PET-OMat-S (machine-learned potential) run on Au7PtPd in P-31m, trigonal finished: ΔH_f = -0.03 eV per atom
PBEsol run on LiPdSr2As2 in P-6m2, hexagonal, uniaxial strain ε = +0.5% along [010] finished: density of electronic states g(E) within roughly 0.2 eV on either side of the Fermi level = 0.578 states/eV per atom, ΔE vs. the undeformed cell = 0.183 meV per atom, uniaxial stress (tension positive) = 0.498 GPa